Formula & Case & Functional & Remark & Result \\
\hline
amorphous In-Ga-Zn oxide (In:Ga:Zn = 1:2:1) & Zn atom (neighbours O at 1.92, 1.97 and 1.98 Å; H at 1.68 Å; nearest metal Ga at 3.04 Å; 1.68 Å from the defect) at interstitial H (charge -1; as H on metal; nearest metals Zn at 1.7 Å, In at 2.0 Å, In at 2.6 Å, Zn at 3.0 Å and Ga at 3.1 Å) & HSE06 on r2SCAN geometries & such values missed their lab check; a learned potential made the glass; usually not the lowest form at this charge & ⁶⁷Zn NQCC (C_Q) 17.0 MHz; electric-field-gradient (EFG) asymmetry η 0.63 \\
amorphous InGaZnO4 (cooled at 270 K/ps) & Zn atom (bonded to 4 O at 1.90 to 2.04 Å), defect-free, quenched sample 5 & r2SCAN with semicore states & such values missed their lab check; a learned potential made the glass & ⁶⁷Zn NQCC (C_Q) 17.9 MHz \\
In-Ga-Zn oxide (amorphous, 1:3:6 metal atomic ratio) & Zn atom (bonded to 4 O at 1.92 to 1.99 Å), defect-free, quenched sample 1 & HSE06 on r2SCAN geometries & such values missed their lab check; a learned potential made the glass & ⁶⁷Zn NQCC (C_Q) 25.5 MHz \\
In-Ga-Zn oxide (amorphous, 1:1:2 metal atomic ratio) & Zn atom (neighbours O at 1.97, 2.03 and 2.11 Å; H at 1.64 Å; nearest metal Zn at 2.77 Å; 1.64 Å from the defect) at interstitial H (charge -1; as H on metal; nearest metals Zn at 1.6 Å, Zn at 1.9 Å, Zn at 2.6 Å, Ga at 2.8 Å and Zn at 3.2 Å) & HSE06 on r2SCAN geometries & such values missed their lab check; a learned potential made the glass; usually not the lowest form at this charge & ⁶⁷Zn NQCC (C_Q) 44.4 MHz; electric-field-gradient (EFG) asymmetry η 0.30 \\
In-Ga-Zn oxide (amorphous, 2:1:1 metal atomic ratio) & Zn atom (bonded to 4 O at 1.89 to 2.25 Å), defect-free, quenched sample 7 & DFT (r2SCAN) & such values missed their lab check; a learned potential made the glass & ⁶⁷Zn NQCC (C_Q) -34.2 MHz; electric-field-gradient (EFG) asymmetry η 0.55 \\
In-Ga-Zn oxide (amorphous, 1:1:4 metal atomic ratio) & Zn atom (bonded to 4 O at 1.94 to 2.09 Å) (the higher in coupling of 2 such), defect-free, quenched sample 3 & LAK on r2SCAN geometries & such values missed their lab check; a learned potential made the glass & ⁶⁷Zn NQCC (C_Q) 21.9 MHz \\
amorphous indium-zinc oxide (1:1 In:Zn) & Zn atom (bonded to 4 O at 1.91 to 2.03 Å) (the highest in coupling of 3 such), defect-free, quenched sample 1 & r2SCAN with semicore states & such values missed their lab check; a learned potential made the glass; the sign means little, as η is near 1 & ⁶⁷Zn NQCC (C_Q) 14.9 MHz \\
In-Ga-Zn oxide (amorphous, 5:1:6 metal atomic ratio) & Zn atom (bonded to 4 O at 1.97 to 2.04 Å), defect-free, quenched sample 1 & r2SCAN with semicore states & such values missed their lab check; a learned potential made the glass & ⁶⁷Zn NQCC (C_Q) 11.5 MHz \\
In-Ga-Zn oxide (amorphous, 2:1:2 metal atomic ratio) & Zn atom (bonded to 4 O; 2.83 Å from the defect) at interstitial H (charge -1; as H on metal; nearest metals Zn at 1.6 Å, In at 2.0 Å, Zn at 2.8 Å, Zn at 3.5 Å and Zn at 3.6 Å) & HSE06 on r2SCAN geometries & such values missed their lab check; a learned potential made the glass; usually not the lowest form at this charge & ⁶⁷Zn NQCC (C_Q) 37.8 MHz \\
amorphous In-Zn oxide (In:Zn = 1:3) & Zn atom (bonded to 4 O at 1.92 to 2.06 Å), defect-free, quenched sample 1 & LAK on r2SCAN geometries & such values missed their lab check; a learned potential made the glass & ⁶⁷Zn NQCC (C_Q) 14.7 MHz \\
amorphous In-Ga-Zn oxide (In:Ga:Zn = 3:1:2) & Zn atom (bonded to 4 O at 1.95 to 2.07 Å), defect-free, quenched sample 7 & LAK on r2SCAN geometries & such values missed their lab check; a learned potential made the glass & ⁶⁷Zn NQCC (C_Q) -14.7 MHz \\
amorphous gallium-zinc oxide (5:1 Ga:Zn) & Zn atom (bonded to 4 O; to 5 O without the defect; 2.36 Å from the defect) at an O vacancy (charge +2; the missing O was bonded to 3 Ga and 1 Zn; nearest metals Ga at 1.9 Å, Zn at 2.4 Å, Ga at 2.4 Å, Ga at 2.5 Å and Ga at 3.2 Å) & HSE06 on r2SCAN geometries & such values missed their lab check; a learned potential made the glass & ⁶⁷Zn NQCC (C_Q) -28.2 MHz \\